SnMnTl₂Cl₆ in R3̄
functional: HISS
remark: not the ground state
direction-averaged hole mass mh (harmonic mean): 0.522 m₀
maximum spin magnetic moment on a single atom: 4.595 μB